Calculated properties

At the optB86b-vdW level, monoclinic WRu3O8 (P2/m) (+1.5% isotropic strain within the (001) plane) (remark: doubtful: the average over energy may be far from the value at the Fermi level itself, and can even change the other way) shows a density of states within about 0.4 eV of the Fermi level of 0.632 states/eV per atom.